KCuPdSe5 (P21/m) was studied in r²SCAN+rVV10, where its density equals 5.20 g/cm³, its energy above competing phases equals -14 meV/atom and its cohesive energy equals 3.37 eV/atom. monoclinic ordered Ba0.2Sr0.8O (C2/m, No. 12) was studied in HSE06, where its theoretical band gap equals 4.4 eV. Nb15IrC8 (Cm) was studied in r2SCAN, where its density equals 8.36 g/cm³, its energy above competing phases equals 97 meV/atom, its cohesive energy equals 7.38 eV/atom and its states at Fermi level equals 0.41 per eV per atom. Within r2SCAN, orthorhombic Er2Ru3Ge5 (Ibam, No. 72) is found to have a formation energy of -0.7 eV/atom. triclinic In2O(PO4) (P-1, No. 2) was studied in HSEsol, where its theoretical band gap equals 3.5 eV. Within HSEsol, Lu2ZrO5 (P-1) is found to have a net magnetic moment of 0.0 μB/atom. ErFeIr (Imma) was studied in r2SCAN, where its formation energy equals -0.7 eV/atom. Bi2SnSe4 (R-3m) was studied in r2SCAN, where its shear modulus equals 17 GPa and its Young's modulus equals 41 GPa. orthorhombic RuIrO4 (Cmmm, No. 65) was studied in r2SCAN, where its shear modulus equals 108 GPa and its Young's modulus equals 287 GPa. Within HSE06, monoclinic Bi2SbTe2 (C2/m, No. 12) (remark: without spin-orbit coupling) is found to have a theoretical band gap of 0.1 eV. Within r2SCAN, monoclinic Nb5Mo5Si6 (Cm, No. 8) is found to have a theoretical band gap of 0.0 eV. Within r2SCAN, a He interstitial in orthorhombic MnNi5 (Cmmm, No. 65) is found to have a binding energy of one added He atom of -4.44 eV, a volume that one added He atom takes up of 8.6 Å³ and a change of the cell's net moment with one He atom added of 0.34 μB. An In self-interstitial in orthorhombic InF (Pbcm, No. 57) was studied in a hydrogen-like model (on r²SCAN+rVV10's band mass) (remark: a hydrogen-like estimate), where its defect's donor level by HSE06, below the conduction-band bottom equals 0.00 eV and its defect's deepest level by HSE06, from the nearer band edge equals 0.00 eV. Within r²SCAN+rVV10, monoclinic Sr2CuZn2 (C2/m, No. 12) is found to have a volume of 26 Å³/atom. tetragonal Ti4CuAg (P4/mmm, No. 123) was studied in r2SCAN, where its volume equals 16 Å³/atom. Within r2SCAN, a dilute Mn solute in Zr3AlC (Cmcm) is found to have a heat of solution of Mn of 0.19 eV, a heat of solution of Mn at saturation of 0.43 eV and a change of volume by one atom of Mn of -1.4 Å³. Within DD-r²SCANH with spin-orbit coupling, rhombohedral Ra3Sb2O8 (R-3m, No. 166) is found to have a theoretical band gap of 5.7 eV. Within r²SCAN+rVV10, SnSbTe3 (R-3) is found to have a bulk modulus of 25 GPa. Within r²SCAN+U, hexagonal Ni2Mn3O8 (P6_3mc, No. 186) (remark: the magnetic order is undecided) is found to have a largest atomic moment of 2.58 μB, a magnetisation of 0.00 T and a lead of parallel spins over the best other order of -31 meV per magnetic atom. rhombohedral NdOF was studied in HSE06 (remark: 4f levels left out), where its theoretical least direct gap equals 6.03 eV and its theoretical band gap with spin-orbit coupling equals 6.01 eV. TaRu4Ga3 (I4/mmm) was studied in r2SCAN, where its formation energy equals -0.5 eV/atom. CaPd3Bi2 (C2/m) was studied in r2SCAN, where its shear modulus equals 13 GPa and its Young's modulus equals 36 GPa. Within r2SCAN, a neutral Ag monovacancy in orthorhombic BaAg2SnS4 (I222, No. 23) is found to have a change of the net moment by a vacancy of 0.00 μB. Within r2SCAN, trigonal Bi7Ru16NbO48 (P-31m, No. 162) is found to have a volume of 12 Å³/atom. BaMg4Ge2 (P42/mnm) was studied in r2SCAN, where its formation energy equals -0.4 eV/atom. perovskite SmVO3 was studied in r²SCAN+U+rVV10 (remark: 4f moments left out), where its largest atomic moment equals 1.46 μB, its magnetisation equals 0.00 T and its lead of parallel spins over the best other order equals -32 meV per magnetic atom. Within r2SCAN, orthorhombic Dy3Ni3Cu (Cmcm, No. 63) is found to have a shear modulus of 22 GPa and a Young's modulus of 61 GPa. tetragonal TcNi (P4/mmm, No. 123) was studied in r2SCAN, where its root-mean-square Fermi velocity equals 4.55 10⁵ m/s, its plasma frequency along a equals 5.85 eV, its plasma frequency along b equals 5.85 eV and its plasma frequency along c equals 8.60 eV. cubic Co7Si16Sb (Fm-3m, No. 225) was studied in r2SCAN, where its density equals 5.07 g/cm³, its energy above competing phases equals 125 meV/atom, its cohesive energy equals 4.82 eV/atom and its states at Fermi level equals 0.16 per eV per atom. Within r2SCAN, a neutral Si monovacancy in monoclinic Sr3MgSi2O8 (C2/c, No. 15) is found to have a change of the net moment by a vacancy of 0.00 μB. orthorhombic CdSbBr (Cmcm, No. 63) was studied in rev-vdW-DF2, where its volume equals 34 Å³/atom. A (310)-oriented surface of orthorhombic PdAg2S (Cmcm, No. 63) was studied in r2SCAN, where its work function equals 4.5 eV.